First-principles data

Calculations on polar Pca2₁ Hf0.5Zr0.5O2 containing Ga on 6.25% of cation sites together with compensating O-site vacancies on 1.56% of O sites ((001) film, +2% biaxial strain, Hf15Zr15Ga2O63 SQS cell, single domain, axis 1 = long axis, axis 3 ∥ P (fluorite reference)) with r2SCAN+rVV10 (remark: not checked against measurements) yield an elastic stiffness constant C11 of 230 GPa, an elastic stiffness constant C22 of 358 GPa, an elastic stiffness constant C33 of 361 GPa, an elastic stiffness constant C23 of 116 GPa, an elastic stiffness constant C13 of 74 GPa and an elastic stiffness constant C12 of 69 GPa.
With HSE06, we obtain for wurtzite AlN with a Sc cation site fraction of 41.7% and every dopant column along c fully occupied (unstrained single-domain Al28Sc20N48 supercell) an elastic stiffness constant C11 of 304 GPa, an elastic stiffness constant C12 of 155 GPa, an elastic stiffness constant C13 of 135 GPa, an elastic stiffness constant C33 of 180 GPa and an elastic stiffness constant C44 of 109 GPa.
Calculations on wurtzite AlN with an In cation site fraction of 16.7% and every dopant column along c fully occupied (unstrained single-domain Al40In8N48 supercell) with LDA (remark: not checked against measurements) yield an elastic stiffness constant C11 of 359 GPa, an elastic stiffness constant C12 of 139 GPa, an elastic stiffness constant C13 of 109 GPa, an elastic stiffness constant C33 of 354 GPa and an elastic stiffness constant C44 of 100 GPa.
Calculations on polar Pca2₁ ZrO2 with cation-site fractions of 3.12% Ca and 6.25% Ta (stress-free, one Zr29Ta2CaO64 SQS, monodomain, 1 = long axis, 3 = polarization direction with fluorite as the nonpolar reference) with r2SCAN+rVV10 (remark: not checked against measurements) yield an elastic stiffness constant C11 of 367 GPa, an elastic stiffness constant C22 of 380 GPa, an elastic stiffness constant C33 of 366 GPa, an elastic stiffness constant C23 of 124 GPa, an elastic stiffness constant C13 of 108 GPa and an elastic stiffness constant C12 of 143 GPa.
With LDA, we obtain for wz-AlN:Ca,Zr with 4.17% Ca and 4.17% Zr as percentages of all cation sites (zero pressure, one Al44Ca2Zr2N48 SQS, single-domain state) (remark: not checked against measurements) an elastic stiffness constant C11 of 355 GPa, an elastic stiffness constant C12 of 145 GPa, an elastic stiffness constant C13 of 121 GPa, an elastic stiffness constant C33 of 313 GPa and an elastic stiffness constant C44 of 105 GPa.
Calculations on HfO2 (polar orthorhombic, Pca2_1) co-doped with Al on 12.5% and Ce on 6.25% of cation sites, with charge-compensating vacancies on 3.12% of the O sublattice (stress-free, one Hf26Al4Ce2O62 SQS, monodomain, 1 = long axis, 3 = polarization direction with fluorite as the nonpolar reference) with LDA (remark: not checked against measurements) yield an elastic stiffness constant C11 of 356 GPa, an elastic stiffness constant C22 of 359 GPa, an elastic stiffness constant C33 of 354 GPa, an elastic stiffness constant C23 of 122 GPa, an elastic stiffness constant C13 of 117 GPa and an elastic stiffness constant C12 of 142 GPa.
Calculations on polar Pca2₁ Hf0.5Zr0.5O2 with cation-site fractions of 12.5% Lu and 12.5% Ta (stress-free, one Hf12Zr12Lu4Ta4O64 SQS, monodomain, 1 = long axis, 3 = polarization direction with fluorite as the nonpolar reference) with HSE06 (remark: not checked against measurements) yield an elastic stiffness constant C11 of 328 GPa, an elastic stiffness constant C22 of 395 GPa, an elastic stiffness constant C33 of 386 GPa, an elastic stiffness constant C23 of 126 GPa, an elastic stiffness constant C13 of 92 GPa and an elastic stiffness constant C12 of 125 GPa.
Calculations on wz-AlN:Ga,Gd with 8.33% Ga and 8.33% Gd as percentages of all cation sites (zero pressure, one Al40Ga4Gd4N48 SQS, single-domain state) with r2SCAN+rVV10 (remark: not checked against measurements) yield an elastic stiffness constant C11 of 349 GPa, an elastic stiffness constant C12 of 138 GPa, an elastic stiffness constant C13 of 112 GPa, an elastic stiffness constant C33 of 338 GPa and an elastic stiffness constant C44 of 99 GPa.
Calculations on polar orthorhombic (Pca21) Hf0.5Zr0.5O2 ((011) film at -3% biaxial strain, one quasi-random Hf16Zr16O64 cell, single domain, axis 1 the long one and 3 along the polarization as counted from fluorite) with LDA (remark: not checked against measurements) yield an elastic stiffness constant C11 of 479 GPa, an elastic stiffness constant C22 of 455 GPa, an elastic stiffness constant C33 of 404 GPa, an elastic stiffness constant C23 of 159 GPa, an elastic stiffness constant C13 of 166 GPa and an elastic stiffness constant C12 of 211 GPa.
Calculations on wurtzite AlN with Zn on 25% of the cation sites and Sn on 25% of the cation sites (stress-free, one quasi-random Al24Zn12Sn12N48 cell, single domain) with PBEsol (remark: not checked against measurements; the gap is narrow, which makes responses unsure) yield an elastic stiffness constant C11 of 289 GPa, an elastic stiffness constant C12 of 119 GPa, an elastic stiffness constant C13 of 97 GPa, an elastic stiffness constant C33 of 302 GPa and an elastic stiffness constant C44 of 75 GPa.
With HSE06, we obtain for polar orthorhombic (Pca21) HfO2 with Gd on 6.25% of the cation sites, Sc on 6.25% of the cation sites and compensating vacancies on 3.12% of the O sites (stress-free, one quasi-random Hf28Gd2Sc2O62 cell, single domain, axis 1 the long one and 3 along the polarization as counted from fluorite) (remark: not checked against measurements) an elastic stiffness constant C11 of 351 GPa, an elastic stiffness constant C22 of 385 GPa, an elastic stiffness constant C33 of 394 GPa, an elastic stiffness constant C23 of 128 GPa, an elastic stiffness constant C13 of 108 GPa and an elastic stiffness constant C12 of 136 GPa.
With r2SCAN, we obtain for wurtzite AlN with Be on 4.17% of the cation sites and Sn on 4.17% of the cation sites (stress-free, one quasi-random Al44Be2Sn2N48 cell, single domain) (remark: not checked against measurements) an elastic stiffness constant C11 of 395 GPa, an elastic stiffness constant C12 of 134 GPa, an elastic stiffness constant C13 of 104 GPa, an elastic stiffness constant C33 of 375 GPa and an elastic stiffness constant C44 of 119 GPa.
Calculations on wurtzite GaN with Ti on 18.8% of the cation sites and compensating vacancies on 6.25% of the cation sites (stress-free, one quasi-random Ga36Ti9N48 cell, single domain) with LDA (remark: not checked against measurements) yield an elastic stiffness constant C11 of 293 GPa, an elastic stiffness constant C12 of 131 GPa, an elastic stiffness constant C13 of 102 GPa, an elastic stiffness constant C33 of 296 GPa and an elastic stiffness constant C44 of 77 GPa.
With LDA, we obtain for ZnO (wurtzite, P6_3mc) ((0001) thin film under +3% epitaxial strain, equal biaxial, single domain) (remark: not checked against measurements) an elastic stiffness constant C11 of 212 GPa, an elastic stiffness constant C12 of 121 GPa, an elastic stiffness constant C13 of 110 GPa, an elastic stiffness constant C33 of 175 GPa and an elastic stiffness constant C44 of 43 GPa.
Calculations on wurtzite Al0.75Sc0.25N with 8.33% Gd on the cation sublattice (zero pressure, one Al32Sc12Gd4N48 SQS, single-domain state) with r2SCAN+rVV10 (remark: not checked against measurements) yield an elastic stiffness constant C11 of 288 GPa, an elastic stiffness constant C12 of 147 GPa, an elastic stiffness constant C13 of 127 GPa, an elastic stiffness constant C33 of 229 GPa and an elastic stiffness constant C44 of 93 GPa.
With LDA, we obtain for wurtzite AlN with a La cation site fraction of 16.7% and every dopant column along c fully occupied (unstrained single-domain Al40La8N48 supercell) (remark: not checked against measurements) an elastic stiffness constant C11 of 284 GPa, an elastic stiffness constant C12 of 136 GPa, an elastic stiffness constant C13 of 100 GPa, an elastic stiffness constant C33 of 359 GPa and an elastic stiffness constant C44 of 78 GPa.